First-principles data

r2SCAN+rVV10 run on amorphous SiO2 with a surface OH density of 4.1 nm⁻², Mo atom (in C8H18MoN2; bonded to 2 N, and to 2 O of the surface) of the adsorbed product of the step O-H* + O-Mo(NtBu)2(NMe2)* → (O)2Mo(NtBu)2* + HNMe2 (earlier: Mo(NtBu)2(NMe2)2 binds at O-H and loses NMe2 as HNMe2), adsorbed at an areal density of 0.69/nm² (remark: one small patch, and a learned potential made the glass; the surface is metastable, as it has a lower form; the product may have lower forms) finished: min. Mo-N bond distance = 1.72 Å, largest bonded Mo–N distance = 1.74 Å, minimum Mo–O bond distance to the substrate = 1.97 Å, length of the longest bond from molybdenum to surface oxygen = 1.98 Å, z coordinate relative to the highest non-hydrogen atom of the slab without adsorbate = 0.0 Å